First-principles data

When GaInSeTe (R3m, No. 160) is calculated with HSE06@PBE, the theoretical smallest direct gap is 1.054 eV.